orthorhombic LiBiCuSbS4 (Pmn2_1); r2SCAN+D4; cell volume per atom: 22 Å3/atom
Na4RuPt6Bi6 (Im-3m); r2SCAN+rVV10; cell volume per atom: 20 Å3/atom
rhombohedral Ba3Bi4O9 (R3); r2SCAN+U; cell volume per atom: 19 Å3/atom
hexagonal Ni6GeP2 (P-62c); DFT-LDA; cell volume per atom: 11 Å3/atom
tetragonal Ba3Sc2O5Cl2 (I4/mmm); HSE06 hybrid DFT; cell volume per atom: 18 Å3/atom
orthorhombic BaSc4Ru2Sb (Cmcm), no spin; r2SCAN+rVV10; cell volume per atom: 24 Å3/atom
hexagonal HgMoTe2 (P-6m2); r2SCAN+rVV10; cell volume per atom: 27 Å3/atom
tetragonal CsTi4Ru4Os6Al4As2 (I4/mmm); r2SCAN meta-GGA; cell volume per atom: 17 Å3/atom
cubic NiZn4 (Im-3m); r2SCAN meta-GGA; cell volume per atom: 16 Å3/atom
Ba7OTe6 (R-3); r2SCAN+rVV10; cell volume per atom: 40 Å3/atom
Ca3Sn2Se5 (I4/mmm); r2SCAN+rVV10; cell volume per atom: 26 Å3/atom
trigonal Zr3In2N2 (P-3m1); r2SCAN meta-GGA; cell volume per atom: 17 Å3/atom